Calculated properties

HSE predicts that a neutral O-site vacancy in Sn2OF2 [C2/m, #12] (30 atoms per supercell, pure elements as reference) (remark: doubtful: it includes the strain energy of another functional's geometry) has a formation energy of 3.89 eV. optB88-vdW predicts that a neutral Pd vacancy in SrPd2ZnGa [I-4m2] (25-atom cell, from the pure elements) (remark: doubtful: it includes the strain energy of another functional's geometry) has a formation energy of 1.38 eV. r2SCAN-L predicts that a neutral S interstitial in Ge6SSe3Te2 [P1] (36-atom cell, from the pure elements) (remark: doubtful: it includes the strain energy of another functional's geometry) has a formation energy of 1.82 eV. PET-MAD-S 1.6 (machine-learned potential) gives a neutral In-on-Sb antisite (site 1 of 2) in InSb4Te7 [P-3m1, #164] (36 atoms per supercell, pure elements as reference) (remark: doubtful: it includes the strain energy of another functional's geometry) a formation energy of -0.83 eV.